orthorhombic CsO (Cmce, #64) / DFT-r2SCAN / mean high-frequency relative permittivity: 3.034 / long-wavelength refractive index n_∞ averaged over polarisation directions: 1.742
CuZr2N (R-3m) / MS-PBEl (remark: doubtful: it includes the strain energy of another functional's geometry) / E_f: -0.85 eV/atom